Calculations on Mn3 Sc3 Sn2 [P6̄m2] with MACE-MPA-0 (machine-learned potential) (remark: without LO-TO splitting) yield a highest phonon wavenumber at q = 0 (without LO–TO splitting) of 197 1/cm.
Calculations on AlB2-type ScB2 [P6/mmm] (-1% uniaxial strain along [11-20]) with SevenNet-l3i5 (machine-learned potential) (remark: without LO-TO splitting) yield a highest phonon wavenumber at q = 0 (without LO–TO splitting) of 599 1/cm.
With PET-OMat-S (machine-learned potential), we obtain for C1 Ge1 Pb2 [P4̄m2] (remark: without LO-TO splitting) a highest phonon wavenumber at q = 0 (without LO–TO splitting) of 415 1/cm.
With r²SCAN, we obtain for MgCd [Pm-3m] (remark: without LO-TO splitting) a highest phonon wavenumber at q = 0 (without LO–TO splitting) of 186 1/cm.
Calculations on Ga1 In1 P1 Sb1 [P3m1] (under biaxial strain of +2.4% in the (0001) plane) with PET-OMat-S (machine-learned potential) (remark: without LO-TO splitting) yield a highest phonon wavenumber at q = 0 (without LO–TO splitting) of 304 1/cm.
With PBE, we obtain for B1 LaSb (remark: without LO-TO splitting) a highest phonon wavenumber at q = 0 (without LO–TO splitting) of 123 1/cm.
Calculations on K1 Ni2 Se2 [I4/mmm] ((001)-plane biaxial strain: +2%, cell clamped out of plane) with PBEsol (remark: without LO-TO splitting) yield a highest phonon wavenumber at q = 0 (without LO–TO splitting) of 225 1/cm.
Calculations on antifluorite Na2S [Fm-3m] (-0.8% biaxial strain in the (001) plane) with PBE (remark: without LO-TO splitting) yield a highest phonon wavenumber at q = 0 (without LO–TO splitting) of 204 1/cm.
With LDA, we obtain for CuAu-ordered GaInSb2 [P-4m2] (at 1.5 GPa) (remark: without LO-TO splitting) a highest phonon wavenumber at q = 0 (without LO–TO splitting) of 215 1/cm.
With PET-OMAD-S (machine-learned potential), we obtain for Au1 Sb1 Se1 Te1 [R3m] (remark: without LO-TO splitting) a highest phonon wavenumber at q = 0 (without LO–TO splitting) of 148 1/cm.
Calculations on fluorite-type PtGa2 [Fm-3m] (+1.6% biaxial strain in the (001) plane) with SevenNet-0 (machine-learned potential) (remark: without LO-TO splitting) yield a highest phonon wavenumber at q = 0 (without LO–TO splitting) of 151 1/cm.
Calculations on a 2D sheet of Hf3 S8 Ti1 with MACE-MPA-0+D3(BJ) (machine-learned potential) (remark: without LO-TO splitting) yield a highest phonon wavenumber at q = 0 (without LO–TO splitting) of 348 1/cm.
With PBE, we obtain for B1 In1 P2 [P4̄m2] (remark: without LO-TO splitting) a highest phonon wavenumber at q = 0 (without LO–TO splitting) of 627 1/cm.
Calculations on Al1 N2 Sc1 [P3m1] (fixed AlGaN₂ cell) with PBE (remark: without LO-TO splitting) yield a highest phonon wavenumber at q = 0 (without LO–TO splitting) of 757 1/cm.
Calculations on L10 FePd [P4/mmm] with MEAM (force field) (remark: without LO-TO splitting) yield a highest phonon wavenumber at q = 0 (without LO–TO splitting) of 163 1/cm.
With GFN1-xTB (tight binding), we obtain for a 2D sheet of Se2 Ti1 (remark: without LO-TO splitting) a highest phonon wavenumber at q = 0 (without LO–TO splitting) of 243 1/cm.